AlCo2B2 [C2/m] was studied in r²SCAN, where its volume equals 8.7 Å^3/atom.

Within DD-r2SCANH with spin-orbit coupling, HgIn2GaSnP5 [P21] is found to have an energy by which the lowest direct gap exceeds the band gap with the DD-r2SCANH functional of 0.00 eV.